DFT results

CsBC7 [Amm2] by PBEsol → cell parameter a 5.937 angstrom, b lattice parameter 5.054 angstrom, unit-cell parameter c 8.756 angstrom, density 2.879 g/cm3, average nearest-neighbor distance 1.641 angstrom
Ga2InAs3 [I-4m2] by PBEsol → bulk modulus B0 61 GPa
CuPdNiSn [F-43m], on the lattice of CuPdNiGa by PBE → electronic DOS in a window of about ±0.2 eV centered on the Fermi energy 0.429 states/eV per atom, average Fermi velocity 7.881 10⁵ m/s, largest on-site spin moment 0.000 μ_B
1T-CrTe2 by rVV10 → electronic DOS in a window of about ±0.2 eV centered on the Fermi energy 0.529 states/eV per atom, average Fermi velocity 5.029 10⁵ m/s, spin polarization near the Fermi level 45.32 %, largest on-site spin moment 2.670 μ_B
ScVSe2Te2 [P-6m2] by PET-OMat-S (machine-learned potential) (remark: doubtful: it includes the strain energy of another functional's geometry) → E_f -0.7 eV per atom
Pt6Pd2GeSi7 [Pm] by PET-OMat-S (machine-learned potential) → minimum optical phonon frequency ω_min at the Γ point (imaginary modes negative) 10.62 cm^-1
Cr2AsBr [P3m1], at 4 gigapascals by rVV10 → net spin moment 0.3 μB/atom
Pb3S2Se [I4/mmm], (001) in-plane biaxial strain of +0.8% by PBEsol → directionally averaged hole effective mass (harmonic mean) 0.142 mₑ